Simulation summary

crystal  space group  theory  electron population outside the atomic regions per formula unit
BaSr₂CaRh  #123  DFT-r2SCAN  0.14
Sc₄C₂P  #63  DFT-r2SCAN  0.08